## 4H-SiC(0001) with 1 ML of OH atop the surface Si atoms, band of the bend of OH bonded to Si (2 modes per cell) at the reacting site after the step O-H* + SiMe3(NMe2) → O-SiMe3* + HNMe2, A_cell = 1.0 nm²
rev-vdW-DF2 results
remark: not checked against measurements; an idealized termination; the product may have lower forms
IR intensity per cell with the field normal to the surface: 23 km/mol

## (101) surface of α-cristobalite SiO₂ with 4.9 Q³ silanols/nm², band of the O-H stretch of OH bonded to Si (3 modes per cell) at the reacting site before the step O-H* + HfCl4 → O-HfCl3* + HCl, A_cell = 1.6 nm²
GGA-PBEsol results
remark: not checked against measurements; rough, from few k-points
sum of the two in-plane components of the infrared intensity per cell: 1200 km/mol

## bare Cu(111), band of the wag of CH2 bonded to C and S (mixed with the rock of CH3 bonded to C; one mode per cell) at the reacting site after the step EtSH → SEt* + H* (EtSH dissociates at a bond to H), 0.9 nm² cell
rev-vdW-DF2 results
remark: not checked against measurements; the product may have lower forms
IR intensity per cell with the field normal to the surface: 13 km/mol

## Si(110) covered with hydrogen except at the reacting site, band of the symmetric Si-H stretch of SiH2 bonded to Cl and Ge (one mode per cell) at the reacting site after the step SiH2Cl2(g) → SiH2Cl* + Cl* (at two bonded surface atoms (bare Ge and bare Ge)), A_cell = 1.3 nm²
r2SCAN+rVV10 results
remark: not checked against measurements; this method's intensities are noisy on Si and Ge, and weak ones by twofold or more; the product may have lower forms
IR intensity per cell with the field normal to the surface: 3.3 km/mol

## (0001) surface of β-Si₃N₄ bearing 6.0 NH₂ and 6.0 NH per square nanometer, band of the rock of CH3 bonded to N (mixed with the rock of CH3 bonded to C; the lower in wavenumber of 2 such; 5 modes per cell) at the reacting site after the step N-H* + Hf(NEtMe)4 → N-Hf(NEtMe)3* + HNEtMe, A_cell = 1.5 nm²
GGA-PBEsol results
remark: not checked against measurements; the product may have lower forms
IR intensity per cell with the field normal to the surface: 2.9 km/mol

## pristine Ru(0001), band of the antisymmetric B-Cl stretch of Cl bonded to B and Ru (mixed with the Ru-B stretch of B bonded to two Cl and three Ru; one mode per cell) at the reacting site after the step BCl3 → BCl2* + Cl*, A_cell = 1.0 nm²
GGA-PBEsol results
remark: not checked against measurements; the product may have lower forms
IR intensity per cell with the field normal to the surface: 0.0 km/mol

## Ge(100)-2×1 saturated with one OH and one H per dimer (OH groups aligned on one side of the row), band of the O-H stretch of OH bonded to Ge (3 modes per cell) at the reacting site before the step O-H* + Hf(NEtMe)4 → O-Hf(NEtMe)3* + HNEtMe, A_cell = 1.3 nm²
GGA-PBEsol results
remark: not checked against measurements
IR intensity per cell with the field normal to the surface: 51 km/mol

## hydroxylated bixbyite In2O3(111), with 3.4 bridging OH per nm², band of the symmetric Hf-Cl stretch of Cl bonded to Hf (one mode per cell) at the reacting site after the step O-H* + HfCl4 → O-HfCl3* + HCl, 1.8 nm² cell
GGA-PBEsol results
remark: not checked against measurements; the product may have lower forms; less sure, as it couples to atoms that were held
IR intensity per cell with the field normal to the surface: 8.6 km/mol

## hydroxylated m-HfO₂(1̄11) with 2.3 terminal and 2.3 bridging OH groups per nm², band of the skeletal bend at C bonded to Mo and O (mixed with the skeletal bend at Mo bonded to five C and O; skeletal bend at O bonded to C and Hf; the 3rd highest in wavenumber of 3 such; 4 modes per cell) at the reacting site after the step Mo(CO)6 → Mo(CO)5* + CO, A_cell = 1.3 nm²
rev-vdW-DF2 results
remark: not checked against measurements; the product may have lower forms
IR intensity per cell with the field normal to the surface: 1.5 km/mol

## H/Si₀.₅Ge₀.₅(100)-(2×1) with two H per dimer (one on each atom), band of the bend of SiH bonded to three Ge (2 modes per cell) at the reacting site after the step Si-H* + Hf(NMe2)4 → Si-Hf(NMe2)3* + HNMe2, A_cell = 1.2 nm²
GGA-PBEsol results
remark: not checked against measurements; one random arrangement of the alloy; the product may have lower forms
IR intensity per cell with the field normal to the surface: 0.5 km/mol

## AlN(10-10), with one NH2 on each top Al and one H on each top N, band of the N-H stretch of NH bonded to Al and Hf (one mode per cell) at the reacting site after the step N-H* + Hf(NEtMe)4 → N-Hf(NEtMe)3* + HNEtMe, 0.9 nm² cell
r2SCAN+rVV10 results
remark: not checked against measurements; noisy force constants; the product may have lower forms
IR intensity per cell with the field normal to the surface: 0.6 km/mol

## diamond(111) with one C–H bond at each surface C atom, band of the torsion of CH3 bonded to Si (2 modes per cell) at the reacting site after the step C-H* + SiMe3(NMe2) → C-SiMe3* + HNMe2, A_cell = 0.9 nm²
GGA-PBEsol results
remark: not checked against measurements; the product may have lower forms; less sure, as it couples to atoms that were held; rough, from few k-points
sum of the two in-plane components of the infrared intensity per cell: 0.2 km/mol